Simulation summary

| Compound | Symmetry | Case | Method | Calculated Kane parameter E<sub>p</sub> for the transition across the lowest direct bandgap [eV] |
|---|---|---|---|---|
| calcium magnesium metasilicate diopside | - | gap: HSE06, wavelength: 589, thickness: 500 | r²SCAN+rVV10 | 1.63 |
| Al<sub>3</sub>BaLiN<sub>4</sub> | P4<sub>2</sub>/m | gap: HSE06, wavelength: 589, thickness: 500 | r²SCAN | 0.13 |
| Ca2CuAlO3S | P4/nmm | gap: HSE06, wavelength: 589, thickness: 500 | r²SCAN | 1.31 |
| Ta<sub>16</sub>Ca<sub>7</sub>TeO<sub>48</sub> | I-42m | gap: HSE06, wavelength: 589, thickness: 500 | r²SCAN | 0.00 |
| Ba2CaB2N4 | R-3m | gap: HSE06, wavelength: 589, thickness: 500 | r²SCAN | 0.00 |
| Ga<sub>5</sub>O<sub>6</sub>N | C2/m | gap: G0W0, wavelength: 589, thickness: 500 | r²SCAN+rVV10 | 1.36 |
| LuRbCs<sub>2</sub>H<sub>6</sub> | Fm-3m | gap: HSE06, wavelength: 589, thickness: 500 | r²SCAN | 1.97 |
| Be<sub>5</sub>Hg<sub>2</sub>Mg<sub>3</sub>F<sub>20</sub> | I4<sub>1</sub>/a | gap: HSE06, wavelength: 589, thickness: 500 | r²SCAN | 0.00 |
| AlMg<sub>2</sub>CaSrLiN<sub>4</sub> | P2/m | gap: HSE06, wavelength: 589, thickness: 500 | r²SCAN | 0.16 |
| Cd<sub>3</sub>Ba<sub>2</sub>O<sub>5</sub> | C2/m | gap: HSE06, wavelength: 589, thickness: 500 | r²SCAN | 1.08 |
| V<sub>4</sub>Sn<sub>3</sub>O<sub>16</sub> | C2/m | gap: HSE06, wavelength: 589, thickness: 500 | r²SCAN | 0.00 |
| Sn<sub>2</sub>GeO<sub>6</sub> | P4<sub>2</sub>/mnm | gap: HSE06, wavelength: 589, thickness: 500 | r²SCAN | 0.00 |